- Nd3Ni4Ge2Si2 (Immm): DFT-PBE cell parameter a 4.245 Å, b lattice parameter 6.663 Å, length of lattice vector c 13.82 Å